| compound | system | experimental value | theory | theoretical E_g (direct) [eV] | energy relative to the unstrained structure [meV/atom] | uniaxial stress (tension positive) [GPa] |
|---|---|---|---|---|---|---|
| stannite CdCu2S4Sn | under uniaxial strain of -0.5% in the [100] direction | unstrained CdCu2S4Sn (I-42m): band gap 1.41 eV | DFT-HSE06 | 1.245 | 0.084 | -0.217 |